Computed values

Formula & Symmetry & lab value & Method & Speed of sound for longitudinal waves [km s⁻¹] & Shear-wave speed [km s⁻¹] & Debye characteristic temperature [K] \\
\hline
Na & Im-3m & longitudinal speed of sound 3310 m/s (293 K), transverse speed of sound 1620 m/s (at 12 MHz), Debye temperature 158 K (low temperature limit) & rev-vdW-DF2 & 3.31 & 1.62 & 150 \\
lanthanum gold antimonide (LaAuSb₂) & #129 & - & vdW-DF3-opt2 & 3.44 & 1.78 & 199 \\